{"compound": "cubic perovskite NbSrO₃", "space_group": "Pm3̄m, #221", "method": "PBE", "remark": "doubtful: it includes the strain energy of another functional's geometry", "energy of formation [eV/atom]": -2.74}